{"formula": "barium aluminum telluride (BaAl2Te4)", "sg": "No. 125", "case": "(100) slab, 16.9 Å film", "xc": "DFT-HSE06", "calculated band gap [eV]": 2.58}
{"formula": "intermetallic Pd5Au", "sg": "No. 12", "xc": "DFT-r2SCAN", "volume [Å³ per atom]": 15.3}
{"formula": "Mn", "sg": "No. 217", "case": "substitutional cobalt (site 1 of 4), 1 in 29", "xc": "DFT-PBEsol", "lattice constant a [Å]": 8.477, "mean distance from the doped site to its 16 nearest neighbours [Å]": 2.630, "change in volume per atom [%]": -0.332}
{"formula": "zirconium carbide (Zr2C)", "sg": "No. 166", "xc": "r²SCAN+rVV10", "energy of formation [eV per atom]": -0.76}
{"formula": "D03-ordered Fe3Al", "xc": "PBEsol+DMFT", "largest lasting moment of a d shell in the paramagnet [μB]": 2.301, "largest instantaneous moment of a d shell [μB]": 2.601}
{"formula": "hafnium niobium oxide (HfNbO4)", "sg": "No. 113", "case": "phosphorus at the oxygen position (next to 2 Hf and 1 Nb), 1 in 16", "xc": "DFT-r2SCAN", "density of states within about 0.4 eV of the Fermi level [states/eV per atom]": 0.363}
{"formula": "Zr4Mn", "sg": "I4/m", "case": "(110) surface, 11.0 Å film", "xc": "DFT-PBEsol", "work function [eV]": 3.73}
{"formula": "(110) intermetallic Zr2Co2Sn surface", "sg": "No. 65", "case": "14.9 Å film", "xc": "DFT (LDA)", "work function [eV]": 3.76}
{"formula": "hafnium tantalum tin selenide (Hf2TaSn2Se10)", "sg": "No. 12", "case": "sheet, 1 layer", "xc": "DFT-r2SCAN", "remark": "doubtful: it includes the strain energy of another functional's geometry", "energy of formation [eV per atom]": -0.93}
{"formula": "Ca3Sn2PbHg3O6Cl6", "sg": "No. 8", "xc": "MACE-MPA-0 (machine-learned potential)", "bulk modulus [GPa]": 39}
{"formula": "KAlS2", "sg": "C2", "case": "Zn substituting for Al (site 2 of 2), 1 in 8", "xc": "DFT (LDA)", "net spin moment of the cell [μB]": 0.951, "largest spin moment on one atom [μB]": 0.154}
{"formula": "scandium lithium hafnium selenide (ScLiHfSe4)", "sg": "No. 74", "xc": "r²SCAN0", "calculated band gap [eV]": 2.51}
{"formula": "NaCNS", "sg": "No. 62", "case": "chlorine at the sulfur position, 1 in 8", "xc": "DFT (LDA)", "net spin moment of the cell [μB]": 1, "largest spin moment on one atom [μB]": 0.429}
{"formula": "manganese iron germanide (MnFeGe)", "sg": "No. 189", "case": "neutral germanium monovacancy (next to 6 Fe and 3 Mn), 27-atom cell, from the pure elements", "xc": "DFT-HSE06", "remark": "doubtful: it includes the strain energy of another functional's geometry", "defect formation energy [eV]": -0.38}
{"formula": "Be17Ta2", "sg": "R-3m", "xc": "BEEF-vdW", "density of states within about 0.4 eV of the Fermi level [states/eV per atom]": 0.175}
{"formula": "zirconium tantalum molybdenum carbide (Zr2Ta2MoC5)", "sg": "No. 12", "case": "nitrogen at the carbon position (next to 6 Ta), 1 in 15", "xc": "DFT-r2SCAN", "lattice constant a [Å]": 5.558, "lattice constant b [Å]": 3.210, "lattice constant c [Å]": 13.16, "mean distance from the doped site to its 6 nearest neighbours [Å]": 2.318, "change in volume per atom [%]": 0.080}
{"formula": "Zr2Co2Al", "sg": "C2/m", "xc": "DFT-r2SCAN", "volume [Å³ per atom]": 15.8}
{"formula": "rhombohedral KNbO3", "sg": "No. 160", "case": "sulfur at the oxygen position, 1 in 21", "xc": "PBE0", "calculated widest gap near the Fermi level [eV]": 3.622, "calculated gap between filled and empty levels [eV]": 3.622}
{"formula": "(010) intermetallic Ca2Ir2InSn3 surface", "sg": "No. 8", "case": "4.3 Å film", "xc": "HSE12s", "work function [eV]": 3.61}
{"formula": "RuPt", "sg": "R-3m", "case": "(11-20) surface, 6.8 Å film", "xc": "DFT-r2SCAN", "density of states within about 0.2 eV of the Fermi level [states/eV per atom]": 1.583}
{"formula": "FeCuO", "sg": "P4/nmm", "case": "(110) surface, 8.0 Å film", "xc": "DFT-PBEsol", "remark": "not the ground state", "mean distance to the nearest neighbour [Å]": 2.024, "distance between the film's outermost nuclei [Å]": 6.302, "shortest distance between two atoms [Å]": 1.938}
{"formula": "sodium calcium lead chloride (Na2CaPbCl6)", "sg": "No. 146", "case": "selenium at the chlorine position (site 2 of 2), 1 in 18", "xc": "DFT-HSE06", "lattice constant a [Å]": 7.154, "lattice constant c [Å]": 19.21, "mean distance from the doped site to its 4 nearest neighbours [Å]": 3.021, "change in volume per atom [%]": 1.397}
{"formula": "intermetallic VPt4", "sg": "No. 12", "case": "manganese at the vanadium position, 1 in 6", "xc": "PET-OMat-S (machine-learned potential)", "substitution energy [eV]": 0.88}
{"formula": "intermetallic La2Ag4InGa3", "sg": "No. 115", "case": "neutral lanthanum monovacancy, 30-atom cell, from the pure elements", "xc": "DFT-PBEsol", "defect formation energy [eV]": 3.75}
{"formula": "Ca2Au3Sn2", "sg": "C2/m", "case": "neutral Sn-on-Au antisite (11-fold site), 42-atom cell", "xc": "r²SCAN+SOC", "density of states within about 0.4 eV of the Fermi level [states/eV per atom]": 0.289}
{"formula": "Hf2RuRh", "sg": "Fm-3m", "case": "Pd substituting for Rh, 1 in 8", "xc": "DFT-r2SCAN", "substitution energy [eV]": 0.63}
{"formula": "(10-10) intermetallic Pt5Al surface", "sg": "No. 189", "case": "16.6 Å film", "xc": "rev-vdW-DF2", "calculated band gap [eV]": 0.00}
{"formula": "ordered Sn0.25Ge0.75", "sg": "No. 25", "xc": "vdW-DF2", "calculated band gap [eV]": 0.00}
{"formula": "Cs4Cu2SbBi", "sg": "No. 38", "case": "magnesium at the copper position, 1 in 8", "xc": "PET-OMat-S (machine-learned potential)", "substitution energy [eV]": -0.05}
{"formula": "intermetallic ZrZn3", "sg": "No. 221", "case": "scandium at the zirconium position, 1 in 8", "xc": "DFT-PBEsol", "substitution energy [eV]": 0.06}
{"formula": "CoNiCu4", "sg": "R-3m", "case": "(11-20) surface, 3.8 Å film", "xc": "DFT-r2SCAN", "remark": "doubtful", "work function [eV]": 4.54}
{"formula": "ordered InTe0.5Se0.5", "sg": "No. 8", "xc": "PBEsol+D3(BJ)", "calculated smallest direct gap [eV]": 0.894}